Computed values

* 3C-SiC (F-43m), Pt on Si's site, 3C polytype, charge -1, spin 3/2, about Td symmetry, nucleus: C with 4 Si at 1.89 Å, 5.66 Å from the atom with the most spin, mean of 12 alike: r²SCAN on HSE06 geometries (remark: in a test radical the isotropic part was over 25% off the all-electron value) isotropic ¹³C hyperfine coupling constant 0.67 MHz, dipolar ¹³C hyperfine coupling constant T (A∥ = a<sub>iso</sub> + 2T) 0.11 MHz
* β-Ga2O3 (C2/m), Mo on Ga's site, on the Ga site with 6 O neighbours at a mean 2.00 Å, net spin 1 μB at charge +2 and 2 μB at charge +1: r²SCAN + one-dimensional multiphonon theory with HSE06 coupling (remark: from an extrapolated curve; other routes probably dominate; depends on where the coupling is taken; such values missed their lab check badly, and real capture can be far faster) electron trapping cross-section at room temperature, direct multiphonon mechanism, trap charge +2 before capture 1.1e-15 cm²
* zirconium disilicide (Cmcm, #63), free-standing [001] NW (diameter 0.84 nm), 12 atoms/cell, cell formula Zr<sub>4</sub>Si<sub>8</sub>, 300 K, I ∥ wire axis: RPBE on rescaled r²SCAN geometries (remark: not checked against measurements) G<sub>ball</sub> 2.83 G₀, conductance per unit cross-section in the ballistic limit 0.395 ×10¹⁵ S/m², ballistic conductance per area normalized to the bulk value 1.04, conductivity relative to bulk at the same constant relaxation time 0.462, percentage of ballistic conductance carried by majority-spin electrons 52 %
* fluorinated monoclinic HfO2(001), with 7.6 bridging F per nm², then modified (added HF: 0.9 per nm²), recoil ejection of OH from the surface, whole OH group kicked along the outward surface normal, 2 O–Hf bonds to the surface, group's O atom 0.96 Å below the topmost atom, 1.06 nm² cell, 0 K: r2SCAN (remark: on a coarse k-mesh that may miss the band edges) theoretical bandgap (E<sub>g</sub>) of the slab model before recoil momentum is imparted 4.79 eV
* amorphous multicomponent oxide with In, Ga and Zn cations in a mole ratio of 1:2:1, Zn atom (neighbours O at 1.96, 2.03, 2.09 and 2.17 Å; nearest metal Ga at 2.93 Å), sample 5, generated by quenching, no defect introduced: r²SCAN ΔSCF (remark: not checked against measurements; a learned potential made the glass) Zn 2p core-level binding energy shift relative to the Zn average in the defect-free film 0.62 eV
* wurtzite AlN (P63mc), Li on Al's site next to Si on Al's site, in its lowest form at each charge: r2SCAN (remark: not checked against measurements) P<sub>min</sub> (q = 0), lowest principal value of the elastic dipole tensor P<sub>ij</sub> (P > 0 for expansion) -4.4 eV, P<sub>2</sub> (q = 0), elastic dipole tensor eigenvalue with P<sub>1</sub> ≤ P<sub>2</sub> ≤ P<sub>3</sub> (positive for expansion) 0.3 eV, elastic dipole tensor, max. principal value (q = 0, > 0 for expansion) 2.1 eV
* acid–base equilibrium [Zn(C<sub>2</sub>H<sub>3</sub>N<sub>3</sub>)<sub>2</sub>(H<sub>2</sub>O)<sub>4</sub>]²⁺ ⇌ H⁺ + [Zn(C<sub>2</sub>H<sub>2</sub>N<sub>3</sub>)(C<sub>2</sub>H<sub>3</sub>N<sub>3</sub>)(H<sub>2</sub>O)<sub>4</sub>]⁺ in aqueous medium, ligand, in any protonation state: 1,2,4-triazole: r²SCAN-D4/SMD//B3LYP-D4 with no outer waters and a literature proton hydration energy (remark: the same calculation in ωB97M-V/SMD missed its lab check; the method's mean absolute error on like measurements is 4.0 log units) pKa (25 °C) 5.6
* IrSi (Pnma), Y migration by the vacancy mechanism, on Ir's site, paired with a vacancy of Ir, axes b < a < c, rich limits set by the pure elements or spontaneous vacancies, ignoring other compounds: PBEsol on r²SCAN geometries (remark: the same calculation in r2SCAN missed its lab check; the whole cell distorts, so it may depend on the cell's size; an upper bound; diffusion in real samples may be far faster) Ir-rich activation energy for diffusion via equilibrium vacancies 3.58 eV, Si-rich activation energy for diffusion via equilibrium vacancies 2.12 eV
* ZnO (wurtzite), Ca content 8.33% of cation sites, Zn<sub>44</sub>Ca<sub>4</sub>O<sub>48</sub> SQS (one configuration), (0001) film strained biaxially by +2%, homogeneous +P to -P or reverse switching through the layered hexagonal structure: r2SCAN (remark: the same calculation in r2SCAN+rVV10 missed its lab check; real films switch at far lower fields) E<sub>c</sub> (intrinsic, max. path slope, forward) 17.4 MV/cm, ideal coercive field from the steepest point of the switching energy profile, backward 17.4 MV/cm
* hydroxyl-covered monoclinic ZrO<sub>2</sub>(001) with a bridging OH density of 7.5 × 10¹⁴ cm⁻², surface O atom (bonded to H and 2 Zr, and to Hf of the adsorbate; 0.2 Å above the adsorbate-free surface's top heavy atom) beside the adsorbed product of the step O-Hf(NMe2)3* + H2O → O-Hf(NMe2)2(OH)* + HNMe2 (earlier: Hf(NMe2)4 binds at O-H and loses NMe2 as HNMe2), adsorbed at an areal density of 0.93/nm²: HSE06 ΔSCF on r²SCAN+rVV10 geometries (remark: its lab check passed, but had no case like this; the product may have lower forms) binding energy E<sub>b</sub> of the oxygen 1s level with respect to the vacuum level of the surface without adsorbates (calibrated to one measured line) 536.98 eV, ΔBE(O 1s) vs. the substrate peak 1.94 eV
* bare hexagonal La2O3(0001), Cl atom (in Cl2HSi; bonded to Si, and to La of the surface; one of 2 alike) of reacted SiHCl3 (split into Cl2HSi (on La and O) and Cl (on La)), coverage 0.83 per nm²: HSE06 ΔSCF on r²SCAN+rVV10 geometries (remark: its lab check passed, but had no case like this; other products may be lower; a little less sure, as it converged slowly) binding energy E<sub>b</sub> of the chlorine 2p3/2 level with respect to the vacuum level of the surface without adsorbates (calibrated to one measured line) 204.77 eV
* product complex for the gas-phase protonolysis reaction Ir(OH)<sub>2</sub>F<sub>4</sub> + H<sub>2</sub>O → Ir(OH)<sub>3</sub>F<sub>3</sub> + HF, quartet PES: PBE0-D3(BJ)//ωB97X-D3(BJ) (remark: not checked against measurements; strong spin-orbit coupling is left out) 298 K enthalpy referenced to the isolated reactants -62.3 kJ/mol
* Me-amd loss from adsorbed Al(Me-amd)I2 on Al-terminated NiAl(100), giving adsorbed AlI<sub>2</sub> and adsorbed Me-amd, Me-amd: N,N'-dimethylacetamidinate: rev-vdW-DF2 (remark: this method puts whole depositions too far uphill; a bond is so stretched that an adsorbate may be little more than its pieces; an adsorbate has partly split) reaction energy at infinite separation of the adsorbed species 0.14 eV
* clean Si(001)-2×1 surface, top layer P, neutral Sb atom on Si's site, simulation box cross-sectional area: 2.36 nm2: r²SCAN+rVV10 (remark: a carrier lies partly on the slab's underside; a state is metallic, and so sensitive to the k-mesh) mean length of the Sb atom's bonds to the host (in the fourth atomic layer (between the dimer rows)) 2.59 Å, mean length of the Sb atom's bonds to the host (in the sixth atomic layer) 2.56 Å, mean length of the Sb atom's bonds to the host (in the ninth atomic layer) 2.56 Å
* hydroxylated α-cristobalite SiO<sub>2</sub>(101) with 4.9 single silanols per nm², reaction O-Mn(EtCp)* + NH3 → O-Mn(NH2)* + EtCpH (co-reactant's ligand exchange; following O-H* + Mn(EtCp)2 → O-Mn(EtCp)* + EtCpH; the grafted Mn is bonded to one O and one OH of the surface), slab model with a 1.63 nm² lateral cell: transition-state theory on rev-vdW-DF2//r²SCAN+rVV10 (remark: r2SCAN+rVV10 missed its lab check on barriers; a lower path may exist) log rate (base 10, s⁻¹ per free site) with the gas at 1 Torr as the initial state, at 100 °C -3.4, log rate (base 10, s⁻¹ per free site) with the gas at 1 Torr as the initial state, at 200 °C -2.3, log rate (base 10, s⁻¹ per free site) with the gas at 1 Torr as the initial state, at 300 °C -1.5, log rate (base 10, s⁻¹ per free site) with the gas at 1 Torr as the initial state, at 400 °C -1.0, log10(k/s⁻¹) from the adsorbed state at 100 °C -3.2, log10(k/s⁻¹) from the adsorbed state at 200 °C 0.0
* V_O–H complex near the Si(001)/HfO<sub>2</sub> interface, 1.1 Å from the upper (001) face of Si, interface 1, into amorphous HfO<sub>2</sub>: r2SCAN (remark: one site in one model; not checked against measurements) H binding energy (positive if bound) relative to interstitial H 6.9 Å into amorphous HfO<sub>2</sub>, Fermi level at the VBM of Si 0.15 eV, H passivation (binding) energy vs. interstitial H at 6.9 Å depth in amorphous HfO<sub>2</sub>, E<sub>F</sub> − E<sub>V</sub> = E<sub>g</sub>/2 in Si, positive if bound 0.15 eV, H binding energy (positive if bound) relative to interstitial H 6.9 Å into amorphous HfO<sub>2</sub>, Fermi level at the CBM of Si 0.15 eV
* GeS<sub>2</sub> in the amorphous state, reaction Ge-S + HBr → Ge-Br + H-S of one molecule with one Ge-S bond, minimum over the sampled bonds of this type: PBE0-D3(BJ) on r²SCAN+rVV10 geometries (remark: barely checked against measurements; a learned potential made the glass; probably about 0.2 eV too low, to judge by coupled cluster on molecules; the molecule may have easier ways to react) saddle-point energy (isolated molecule + pristine glass taken as zero) -0.24 eV
* elemental silicon (Fd-3m, #227), Zr on an interstitial site at the 90° Lomer dislocation, Burgers vector 1/2⟨110⟩, line along ⟨110⟩, glide plane (001), core structure: 5/7 ring, one defect per 15.4 Å of line: HSE06 on r²SCAN geometries (remark: not checked against measurements; the crystal between the cell's cores is strongly sheared) equilibrium charge state q at the dislocation core for E<sub>F</sub> = E<sub>VBM</sub> + E<sub>g</sub>/2 0.00 e, thermodynamically stable defect charge state in bulk, midgap Fermi level 1 e, charge transition level ε(+1/0) at the dislocation core, relative to the bulk VBM 0.34 eV, Fermi level above the bulk VBM at which the defect in the bulk changes between charge states +3 and +2 0.01 eV, Fermi level above the bulk VBM at which the defect in the bulk changes between charge states +2 and +1 0.16 eV, Fermi level above the bulk VBM at which the defect in the bulk changes between charge states +1 and 0 0.95 eV
* amorphous multicomponent oxide with In, Ga and Zn cations in a mole ratio of 3:2:1, O atom (bonded to 3 In at 2.08 to 2.26 Å), sample 7, generated by quenching, no defect introduced: HSE06 on r²SCAN geometries (remark: such values missed their lab check; a learned potential made the glass) ¹⁷O quadrupole coupling constant (C_Q) 5.93 MHz
* a regular Al-Sn bond near the interface of amorphous Al2O3 on SnO(001), 0.7 Å into the SnO from interface 1, total charge 0, reaction: Al-Sn + HCl → Al-Cl + H-Sn: HISS + transition-state theory with a kT/h prefactor (remark: one path at one site in one model; not checked against measurements) log10 k<sub>f</sub> (k<sub>f</sub> in s⁻¹, ZPE-corrected) at 125 °C -2.0, log10 k<sub>f</sub> (k<sub>f</sub> in s⁻¹, ZPE-corrected) at 400 °C 4.3, log10 of the ZPE-corrected reverse rate constant in s⁻¹ at 125 °C 3.4, log10 of the ZPE-corrected reverse rate constant in s⁻¹ at 400 °C 7.5
* GeSe<sub>2</sub> in the amorphous state, reaction Se-Se + H2 → Se-H + H-Se of one molecule with one Se-Se bond, one bond chosen as typical (2.35 Å), attacked Se coordinated by 1 Se and 1 Ge, leaving Se by 1 Se and 1 Ge, angle to the bond 94°: r²SCAN+rVV10 (remark: barely checked against measurements; a learned potential made the glass; other bonds change too; probably about 0.2 eV too low, to judge by coupled cluster on molecules) saddle-point energy (isolated molecule + pristine glass taken as zero) 1.59 eV, activation energy E<sub>a</sub> from the lowest-energy pre-reaction state at the bond 1.71 eV
* H–Ge(100)(2×1) with one Ge–H bond per dimer atom, N atom (in C9H17N2Zr; bonded to 2 C and Zr; one of 2 alike) of the adsorbed product of the step Ge-H* + ZrCp(NMe2)3 → Ge-Zr(C5H5)(NMe2)2* + HNMe2, adsorbed at an areal density of 0.78/nm²: r²SCAN ΔSCF on r²SCAN+rVV10 geometries (remark: not checked against measurements; the product may have lower forms) ΔE<sub>B</sub> N 1s relative to ZrCp(NMe2)3 in the gas phase, N with 2 C and Zr neighbours, averaged over 3 atoms -0.10 eV, initial-state part of the N 1s shift (relative to N bonded to 2 C and Zr in gaseous ZrCp(NMe2)3, a mean over 3 such atoms) 1.26 eV, final-state (screening) part of the N 1s shift (relative to N bonded to 2 C and Zr in gaseous ZrCp(NMe2)3, a mean over 3 such atoms) -1.36 eV
* O-deficient site (V_O) with added S close to the a-La<sub>2</sub>O<sub>3</sub>/a-SiO<sub>2</sub> interface, at a depth of 1.8 Å in amorphous La<sub>2</sub>O<sub>3</sub> from interface 1: HSE06 (remark: one site in one model; the defect moves or rebonds away from this site; its depth differs with its charge) net spin moment of the cell at charge +5 1 μ_B, nearest-neighbour distance of the S atom (S–O), q = +5 1.506 Å, IAO partial charge on S (charge state +5) 1.71 e, maximum Hirshfeld spin moment on a single atom (La), charge state +5 0.20 μ_B
* first intermediate in the aqueous cleavage of the Ge-Si bond of GeH2(OH)-SiH3 (a cluster model of SiGe) by F⁻ with NH4⁺, 3 further explicit waters, etchant at 1 mol/L, its parts already together, associative path; at this point: adduct: ωB97M-V/SMD//B3LYP-D4 Wiberg bond index of the Ge–Si bond to the leaving group 0.97, intrinsic atomic orbital partial charge on the central germanium atom 0.65 e, IAO charge on the leaving Si 0.41 e, new-bond Ge–F Wiberg index 0.16
* intermediate in the aqueous oxidation of the Si-Si bond of SiF-Si at a corner of a ten-atom cage cut from silicon and capped with H, as on a (111) face (a cluster model of silicon) by H2O2 with HCl, 3 further explicit waters, etchant at 1 mol/L, its parts already together, multistep oxidation; at this point: adduct: B3LYP-D4/C-PCM length of the Si–Si bond to the leaving group 2.374 Å, Si–O distance to the incoming group 1.926 Å, angle between the newly formed bond and the leaving-group bond 84 °
* the aqueous cleavage of the Si-F bond of Si(OH)3-F by acid hydrolysis with H3O⁺, 1 further explicit water, etchant at 1 mol/L, associative path: DLPNO-CCSD(T)/CBS//B3LYP-D4 plus ωB97M-V/SMD solvation (remark: this method missed its lab check; with so few waters the separated reactants lie too high, so the etchant seems too reactive) free energy of the pre-reaction complex with respect to the isolated reactants at 25 °C 27.1 kJ/mol, Gibbs free energy change at 25 °C from the separated reactants to transition state 1 (Si-O bond-forming step) 62.7 kJ/mol, free energy of the adduct intermediate relative to the isolated reactants at 25 °C 59.7 kJ/mol, relative Gibbs energy of TS2 (Si-F cleavage and H transfer, 25 °C, separated reactants = 0) 117.7 kJ/mol, G<sub>rel</sub> of the product complex (25 °C, reference: infinitely separated reactants) 72.5 kJ/mol
* AlAs (F-43m), C on As's site at the As core of the 90° Shockley partial, Burgers vector 1/6⟨112⟩, line along ⟨110⟩, glide plane (111), core structure: glide set, with the double-period reconstruction, one defect per 16.1 Å of line: dielectric-dependent r²SCAN hybrid on r²SCAN geometries (remark: the same calculation in r2SCAN missed its lab check in Si; includes the potential of a charged line, which depends on the cell) E<sub>b</sub> to the dislocation (q = -1, E<sub>b</sub> > 0 attractive) 1.02 eV
* amorphous In-Ga-Zn oxide (In:Ga:Zn = 1:4:1), 102 O atoms, defect-free, quenched sample 4: HSE06 on r²SCAN geometries (remark: such values missed their lab check; a learned potential made the glass) average magnitude of the ¹⁷O quadrupole coupling constant C_Q over all O atoms 4.60 MHz, ¹⁷O QCC C_Q (mean magnitude over the 75 oxygen atoms coordinated to 3 metal centers) 5.21 MHz, ¹⁷O QCC C_Q (mean magnitude over the 26 oxygen atoms coordinated to 4 metal centers) 2.92 MHz
* surface reaction AlH(CH<sub>3</sub>)<sub>2</sub>* → Al(CH<sub>3</sub>)<sub>2</sub>* + H* on aluminum-terminated RuAl(100) precovered with 11.2 CO/nm², slab area 1.07 × 10⁻¹⁴ cm² per cell: harmonic transition-state theory on RPBE//rev-vdW-DF2 (remark: the layer rearranges into a higher form than its reference, and a lower one may exist; an adsorbed state may be short-lived; the surface itself rearranges) log10 of the reverse reaction rate per site in s⁻¹ at unit coverages and 300 °C 1.4
* ordered Hf<sub>0.5</sub>Zr<sub>0.5</sub>O<sub>2</sub> (Pc, #7), N-Al pair (N<sub>O</sub>–Al<sub>Hf</sub>), polar orthorhombic phase, Hf and Zr in alternate (001) planes, charge +1, spin 1/2, on the O site with 2 Hf and 1 Zr at a mean 2.11 Å, about C1 symmetry, nucleus: O with 1 N at 1.40 Å, 1 Hf at 2.15 Å and 1 Zr at 2.29 Å, 1.4 Å from the atom with the most spin: r²SCAN on HSE06 geometries e²qQ/h for ¹⁷O -11.7 MHz, site spin magnetisation (Voronoi-cell integration) 0.102 electrons
* sandwich of non-crystalline HfO<sub>2</sub> between TaN(001) slabs (oxygen content raised by 4.8 atoms per nm²), Ta atom (bonded to 5 N at 2.21 to 2.26 Å and 1 Ta at 2.87 Å; 3.0 Å from the defect's centre; 2.1 Å into the electrode from the electrode's outer plane) at O on N's site (0.9 Å outside the electrode's outer plane) in a stack: r2SCAN (remark: one small model of the interface; the stack has a lower, rebuilt form) Bader atomic charge Q<sub>B</sub>(Ta) in the electronic ground state 1.44 e
* pristine amorphous InGaZnO<sub>4</sub>, band of the symmetric Zn-C stretch of CH3 bonded to two Zn (one mode per cell) at the reacting site after the step AlMe2* → AlMe* + Me* (earlier: AlMe3 monomer dissociates at its bond to Me), computational cell 1.2 nm² in area: PBEsol (remark: not checked against measurements; one small patch, and a learned potential made the glass; the product may have lower forms) IR intensity per cell with the field normal to the surface 4.1 km/mol